Fe1 Mn1 O8 Ta2 (Cm, monoclinic)
functional: PBE+U
volume: 11.5 Å³ per atom

Pb4SSeTe2 (P3m1)
functional: r²SCAN
calculated band gap: 1.13 eV

Co3 Ni3 Pt2 (P-4m2, tetragonal), (001)-plane biaxial strain: -1.6%
functional: SevenNet-l3i5 (machine-learned potential)
energy relative to the unstrained cell: 6.350 meV/atom
mean in-plane stress, positive in tension: -5.487 GPa

Ba1 Cd4 La1 (F-43m, cubic), under uniaxial strain of +0.75% in the [001] direction
functional: PET-OMAD-S (machine-learned potential)
energy relative to the unstrained cell: 0.226 meV/atom
uniaxial stress, positive in tension: 0.363 GPa